compound & space group & system & functional & remark & result \\
\hline
bare AlN (10-10) substrate & - & surface Al atom (bonded to 3 N, and to Br of the adsorbate; 0.1 Å above the adsorbate-free surface's top heavy atom) beside reacted HBr (split into Br (on Al) and H (on N)), adsorbate coverage of 1.08 per nm² & PBEsol ΔSCF on r²SCAN+rVV10 geometries & its lab check passed, but had no case like this; other products may be lower & XPS chemical shift of Al 2p3/2 from the substrate component 0.73 eV \\
organosilicate glass (SiCOH) with CH2 as a quarter of its bridges (modelled as Si32C16O48H32) & - & reaction Si-O + H2 → Si-H + H-O of one molecule with one Si-O bond, at one 1.62 Å bond picked as typical, with the attacked Si bonded to 3 O and 1 C, and the leaving O to 2 Si at an angle of 138° to the bond & transition-state theory on r²SCAN+rVV10 & not checked against measurements; the glass is a bond-switching model; no tunnelling or back reaction & log10 prefactor (s⁻¹, incl. ZPE term, 900 °C) 10.5 \\
β-Si3N4(0001) surface terminated with 6.0 OH and 6.0 NH per nm² & - & band of the O-H stretch of hydrogen-bonded OH bonded to Si (9 modes per cell), cell area 1.5 nm² & rev-vdW-DF2 & not checked against measurements & IR intensity per cell from the dynamic dipole normal to the surface 70 km/mol \\
amorphous MoO3 surface (4.1 OH nm⁻²) representing the native oxide on Mo relative to the amorphous HfO2 surface (6.7 OH nm⁻²) & - & initial uptake of MoO2Cl2 after the inhibitor butanethiol (100 Pa; a full layer wherever it stays), gas-phase precursor at a pressure of 10 Pa & transition-state theory on rev-vdW-DF2//r²SCAN+rVV10 (no better than guessing on published processes) & this method missed its lab check on sticking probabilities; first steps on ideal surfaces, not a film's selectivity; one patch of a glass that a learned potential made; the limits are for a further step that takes 1 s or no time; this approach missed its lab check on selectivity & lower limit of log10 of the uptake rate on oxidised Mo over that on HfO2 at 250 °C -6.0; upper limit of log10 of the uptake rate on oxidised Mo over that on HfO2 at 250 °C 2.7 \\
amorphous SiO2 with 4.1 OH/nm² & - & reaction O-[C3H9Si]* + MoF6 → O-MoF5* + [C3H9Si]F at a full inhibitor layer of (dimethylamino)trimethylsilane (bound by SiMe3(NMe2) + H* → SiC3H9* + C2H7N; 2.8 per nm²), less one molecule per cell,, at a gas pressure of 10 Pa, in a 1.45 nm² simulation cell & transition-state theory on r²SCAN+rVV10 & not checked against measurements; an unconfirmed saddle; one patch of a glass that a learned potential made; the slab has a lower form; with estimated vibrations & log10 of the pre-exponential factor for the reaction from the adsorbed state in s⁻¹ at 400 °C 11.2; log10[k(400 °C)/s⁻¹] for the adsorbed precursor state reacting 0.7 \\
amorphous In-Ga-Zn oxide (In:Ga:Zn = 3:2:1) & - & O atom (bonded to 1 In and 2 Ga at 1.86 to 2.17 Å), defect-free, quenched sample 1 & HSE06 on r²SCAN geometries & such values missed their lab check; a learned potential made the glass & ¹⁷O quadrupole coupling C_Q (eQV_zz/h) 5.35 MHz \\
aluminium (Al) & Fm-3m & rhenium replacing aluminum at the pure edge (1/2)⟨110⟩ dislocation, slip vector 1/2⟨110⟩ on (111), line sense along ⟨112⟩, one defect per 9.8 Å of dislocation length & DFT (PBEsol) & - & shortest interatomic distance to Re at the core 2.62 Å; Löwdin charge on Re at the dislocation core 0.06 e; core-centre distance of the minimum-energy site 4.7 Å; percentage excess in Voronoi volume at its preferred site in the pristine core -1.9 % \\
gaseous MoMeCl & - & name: chloro(methyl)molybdenum & ωB97M-V//ωB97X-D3(BJ) & - & Mo 4d AO contribution to the excess-electron MO (optimized anion) 56 %; Mo 5s AO contribution to the excess-electron MO (optimized anion) 35 %; C 2p AO contribution to the excess-electron MO (optimized anion) 4 %; rms radius of the added electron's orbital at the anion equilibrium geometry 1.7 Å \\
MoCl4 + SiH4 → Mo(SiH3)Cl3 + HCl (silylation, gas phase) & - & - & PW6B95-D3(BJ)//ωB97X-D3(BJ) & not checked against measurements & enthalpy of reaction at 298 K 81.0 kJ/mol \\
Al3Ru2 & I4/mmm & - & r²SCAN + Boltzmann transport & this method missed its lab check & electrical resistivity due to phonon scattering at 373 K, current along a 8.23 μΩ-cm; electron-phonon resistivity at 373 K along [001] 27.7 μΩ-cm; ρph,avg at 373 K (average over directions) 10.8 μΩ-cm \\
bulk ZnO (P63mc) in which titanium occupies 6.25% of the zinc positions (impurity density 2.6×10²¹ cm⁻³) & - & periodic neutral impurities, r2SCAN lattice of the undoped host & r2SCAN meta-GGA & the same calculation in HSE06 missed its lab check & relative change in optical effective mass due to spin-orbit coupling for the undoped host with rigid bands at the same electron density 0.0 % \\
bare tetragonal W2N(001), of the β-Mo2N type & - & reaction SiMe3(NMe2) → SiMe3* + NMe2* (SiMe3(NMe2) = (dimethylamino)trimethylsilane), 1.46 nm² cell & RPBE//r²SCAN+rVV10 & not checked against measurements; its electronic state is in doubt; the slab has a lower form & reaction energy before product desorption, relative to the separated reactants 0.68 eV \\
tungsten silicide (WSi2) & I4/mmm & copper-for-silicon substitution & RPBE & not checked against measurements & ΔEf relative to the most stable Cu site (W-rich limit set by E_f = 0 for a native defect) 0.00 eV; ΔEf relative to the most stable Cu site (Si-rich limit set by E_f = 0 for a native defect) 1.99 eV; formation energy above that of the most favorable Cu site, for chemical potentials at the middle of their allowed range 0.00 eV \\
B substituting for Si at the coincidence interface of tetragonal WSi2(110) with Si-terminated 3C-SiC(111) & - & most open Si site substituted (one solute per 0.71 nm²), 4:9 commensurate cells, misorientation 0.2°, SiC strains -1.7% and -2.5% & r2SCAN meta-GGA & not checked against measurements; an idealized interface, with no sites tried inside the SiC & energy change on moving the solute from a substitutional site in bulk WSi2 to the segregation site 0.02 eV \\
3R-MoS2 & R3m & Mg on Mo's site & HSE06 hybrid DFT & a charge may not be stable; a lower state may be missing & triple acceptor level (3−/2−) above Ev 1.33 eV; triple acceptor level (3−/2−) below Ec 0.00 eV \\
gaseous SnEt3 & - & name: triethyltin & ωB97M-V//ωB97X-D3(BJ) & - & Sn 5p AO contribution to the ionized MO (vertical ionization) 62 %; C 2p AO contribution to the ionized MO (vertical ionization) 16 %; Sn 5s AO contribution to the ionized MO (vertical ionization) 12 %; H 1s AO contribution to the ionized MO (vertical ionization) 6 %; RMS radius of the orbital vacated by vertical ionization 2.0 Å \\